{"compound": "surface reaction CH3C(O)CHCHCHC_ads → CH3C(O)CHCCHC_ads + H_ads on single-crystal Ru(0001)", "method": "harmonic transition-state theory on RPBE//rev-vdW-DF2", "decadic logarithm of the forward rate coefficient in s⁻¹ at 200 °C": 11.3, "decadic logarithm of the forward rate coefficient in s⁻¹ at 300 °C": 11.7, "decadic logarithm of the forward rate coefficient in s⁻¹ at 400 °C": 12.0, "log10(k_rev/s⁻¹) at 300 °C, per site at unit coverages": 7.9}
{"compound": "the reaction CHCO* → CH* + CO* on Rh(211)", "method": "harmonic transition-state theory on optB88-vdW//rev-vdW-DF2", "remark": "the same calculation in rev-vdW-DF2 missed its lab check on barriers", "decadic logarithm of the forward rate coefficient in s⁻¹ at 200 °C": 7.1, "decadic logarithm of the forward rate coefficient in s⁻¹ at 300 °C": 8.3, "decadic logarithm of the forward rate coefficient in s⁻¹ at 400 °C": 9.1, "log10(k_rev/s⁻¹) at 300 °C, per site at unit coverages": -0.2}
{"compound": "CH3C* → CH2C* + H* on Al/Ir-terminated IrAl(110)", "method": "harmonic transition-state theory on optB88-vdW//rev-vdW-DF2", "remark": "the same calculation in rev-vdW-DF2 missed its lab check on barriers", "decadic logarithm of the forward rate coefficient in s⁻¹ at 200 °C": 4.0, "decadic logarithm of the forward rate coefficient in s⁻¹ at 300 °C": 5.4, "decadic logarithm of the forward rate coefficient in s⁻¹ at 400 °C": 6.3, "log10(k_rev/s⁻¹) at 300 °C, per site at unit coverages": 5.1}
{"compound": "the reaction CNH* → CN* + H* on Si-terminated NiSi2(111)", "method": "harmonic transition-state theory on optB88-vdW//rev-vdW-DF2", "remark": "the same calculation in rev-vdW-DF2 missed its lab check on barriers", "decadic logarithm of the forward rate coefficient in s⁻¹ at 200 °C": 8.7, "decadic logarithm of the forward rate coefficient in s⁻¹ at 300 °C": 9.6, "decadic logarithm of the forward rate coefficient in s⁻¹ at 400 °C": 10.3, "log10(k_rev/s⁻¹) at 300 °C, per site at unit coverages": 3.5}
{"compound": "the reaction CH3CH2CH* → CH3CH2C* + H* on N-terminated ε-TaN(10-11)", "method": "harmonic transition-state theory on rev-vdW-DF2", "remark": "this method missed its lab check on barriers", "decadic logarithm of the forward rate coefficient in s⁻¹ at 200 °C": 9.7, "decadic logarithm of the forward rate coefficient in s⁻¹ at 300 °C": 10.2, "decadic logarithm of the forward rate coefficient in s⁻¹ at 400 °C": 10.5, "log10(k_rev/s⁻¹) at 300 °C, per site at unit coverages": 3.5}
{"compound": "the reaction BH* → B* + H* on Mo(110) precovered with 8.0 O per nm²", "system": "1.12 nm² cell", "method": "harmonic transition-state theory on r2SCAN+rVV10//rev-vdW-DF2", "remark": "the same calculation in rev-vdW-DF2 missed its lab check on clean surfaces' barriers; the barrier may be too high, as the path starts above the reactants' lowest state", "decadic logarithm of the forward rate coefficient in s⁻¹ at 200 °C": 8.4, "decadic logarithm of the forward rate coefficient in s⁻¹ at 300 °C": 9.1, "decadic logarithm of the forward rate coefficient in s⁻¹ at 400 °C": 9.7, "log10(k_rev/s⁻¹) at 300 °C, per site at unit coverages": 9.0}
{"compound": "SiHI3(a) → SiI3(a) + H(a) step on the C49-TiSi2(021) slab terminated by Si (bulk cell with a < c < b)", "method": "harmonic transition-state theory on optB88-vdW//rev-vdW-DF2", "remark": "the same calculation in rev-vdW-DF2 missed its lab check on barriers", "decadic logarithm of the forward rate coefficient in s⁻¹ at 200 °C": 11.8, "decadic logarithm of the forward rate coefficient in s⁻¹ at 300 °C": 11.9, "decadic logarithm of the forward rate coefficient in s⁻¹ at 400 °C": 12.0, "log10 γ at 300 °C, γ = reaction probability per gas-surface collision": -0.1}
{"compound": "SiHI2* → SiI2* + H* on Co/Si-terminated CoSi2(110)", "method": "harmonic transition-state theory on rev-vdW-DF2", "remark": "this method missed its lab check on barriers", "decadic logarithm of the forward rate coefficient in s⁻¹ at 200 °C": 10.9, "decadic logarithm of the forward rate coefficient in s⁻¹ at 300 °C": 11.3, "decadic logarithm of the forward rate coefficient in s⁻¹ at 400 °C": 11.6}